Computed values

- tungsten diffusion along the (10-11)[1-210] symmetric tilt grain boundary in hexagonal close-packed ruthenium: r²SCAN (remark: this method missed its lab check) segregation energy relative to the most stable site in bulk Ru (negative = favourable) -0.21 eV
- N diffusion along the coincidence interface of Ru(0001) with Ta-terminated WC-type TaN(0001), 16:13 surface unit cells, twist angle 13.9°, in-plane strain in TaN of 2.2% and 2.2%: RPBE (remark: the same calculation in r2SCAN missed its lab check; an idealized interface) segregation energy relative to the most stable site in bulk Ru (negative = favourable) -2.86 eV